First-principles data

Compound; Space group; System; Functional; Remark; Formation energy E_f [eV]
orthorhombic GeSi3; Pmm2, No. 25; neutral Si antisite on the Ge site (SiGe), biaxial ε∥ = +1% in (100) ({110} in cubic indices), 32 atoms/cell, Si-rich chemical potentials; RPBE; doubtful: it includes the strain energy of another functional's geometry; -0.03
monoclinic Ge2SiN4; Cc, No. 9; neutral interstitial Ge (Ge_i), 28-atom host supercell, chemical potentials taken from the elemental phases; DFT (PBE); doubtful: it includes the strain energy of another functional's geometry; 8.60
tetragonal Ba2TiNbO6; P4/mmm, No. 123; neutral Ti antisite on the Ba site (TiBa), 30-atom host supercell, chemical potentials taken from the elemental phases; r2SCAN meta-GGA; -; 4.05
rock-salt InN; -; neutral vacant N site (VN), 32-atom supercell, In-rich conditions; DFT (PBE); -; 1.55
triclinic GaAl4; P-1, No. 2; neutral B in an interstitial position (B_i), 35-atom supercell, Al-rich conditions; PBE+D4; doubtful: it includes the strain energy of another functional's geometry; 1.07
trigonal CdZnSSe; P3m1, No. 156; neutral vacant Cd site (VCd) (next to 3 S and 1 Se), 32-atom host supercell, chemical potentials taken from the elemental phases; DFT-LDA; doubtful: it includes the strain energy of another functional's geometry; 3.87
cubic HfOS; P213, No. 198; neutral vacant Hf site (VHf), 24-atom host supercell, chemical potentials taken from the elemental phases; MACE-MPA-0 (machine-learned potential); -; 8.80
tetragonal NbP; I41md, No. 109; neutral interstitial Nb (Nb_i), 36-atom supercell, P-rich conditions; DFT (PBE); doubtful: it includes the strain energy of another functional's geometry; 7.62
3R-MoSe2; -; neutral vacant Mo site (VMo), 36-atom supercell, Se-rich conditions; rVV10; -; 3.28
monoclinic Cs2Te3; Cc, No. 9; neutral vacant Te site (VTe) (7-fold site), 30-atom supercell, Cs-rich conditions; PET-OMat-S (machine-learned potential); -; -0.73
tetragonal ZrCuSiP; P4/nmm, No. 129; neutral vacant P site (VP), 32-atom host supercell, chemical potentials taken from the elemental phases; r2SCAN meta-GGA; doubtful: it includes the strain energy of another functional's geometry; 2.36
cubic ScAl3N4; Pm-3m, No. 221; neutral vacant Al site (VAl), 32-atom host supercell, chemical potentials taken from the elemental phases; SevenNet-l3i5 (machine-learned potential); -; 5.58
GaAlO3; R-3; neutral Al-on-Ga antisite, 40-atom cell, from the pure elements; DFT (PBE); doubtful: it includes the strain energy of another functional's geometry; -3.00
orthorhombic WMo2Si6; C222, No. 21; neutral vacant W site (VW), 36-atom host supercell, chemical potentials taken from the elemental phases; r2SCAN meta-GGA; -; 2.72
W4SSe7; P3m1; neutral S-on-Se antisite (site 6 of 7), 36-atom cell, from the pure elements; SCAN; doubtful: it includes the strain energy of another functional's geometry; -0.57
TiSn3S7Se; -; neutral Se antisite on the S site (SeS) (site 3 of 5) in a sheet, 36-atom host supercell, chemical potentials taken from the elemental phases; SCAN; doubtful: it includes the strain energy of another functional's geometry; 0.22
tetragonal PtAu; P4/mmm, No. 123; neutral vacant Au site (VAu), 32-atom supercell, Pt-rich conditions; MACE-MPA-0 (machine-learned potential); -; 1.17
TaNbVN3; P3m1; neutral Ta-on-V antisite, 24-atom cell, from the pure elements; DFT-LDA; doubtful; -0.16
tetragonal RhCd2; P4/mmm, No. 123; neutral Rh antisite on the Cd site (RhCd), 24-atom supercell at -0.8% equibiaxial strain parallel to (001), Cd-rich growth conditions; PET-OMAD-S (machine-learned potential); -; 2.37
α-Sn; Fd-3m; neutral Cu interstitial, 32-atom cell, from the pure elements; r2SCAN+D3(BJ)-ATM; doubtful; 1.57
monoclinic Al3NPSb; Cm, No. 8; neutral vacant P site (VP), 36-atom host supercell, chemical potentials taken from the elemental phases; MACE-MPA-0 (machine-learned potential); doubtful: it relaxed to a cell whose proportions differ from the given one's by over 8%; 2.04
rhombohedral graphite (C); -; neutral Li in an interstitial position (Li_i), -0.75% biaxial (0001) strain, 32-atom supercell, elemental reference states; rev-vdW-DF2; -; 0.09
monoclinic Te; C2, No. 5; neutral single vacancy (VTe) (site 2 of 2), -2% biaxial (11-20) strain, 24-atom supercell, elemental reference states; PBE+D3; doubtful: it includes the strain energy of another functional's geometry; 0.73
rhombohedral Cd2InGa3O8; R-3m, No. 166; neutral Ga antisite on the Cd site (GaCd), 28-atom host supercell, chemical potentials taken from the elemental phases; MACE-MPA-0 (machine-learned potential); doubtful: the cell, or its vacuum, may be too small for this result; -0.98